Calculated properties

PBE+D3(BJ) gives the (11-20) facet of rhombohedral ordered Mg0.5Zn0.5O (R3m, #160) (film thickness 9.7 Å) (remark: doubtful: it includes the strain energy of another functional's geometry) a surface energy per unit area of 1.52 J/m².

SevenNet-0 (machine-learned potential) gives the (001) surface of FeSi-type RuSi (P213) (7.0 Å film) a surface energy per unit area of 1.20 J/m².

PBE predicts that the (001) facet of tetragonal lithium nickel dioxide (I41/amd, #141) (film thickness 4.2 Å) has a surface energy per unit area of 1.14 J/m².

PBEsol predicts that the (010) surface of NbMo5 (Cmmm) (4.5 Å film) has a surface energy per unit area of 2.92 J/m².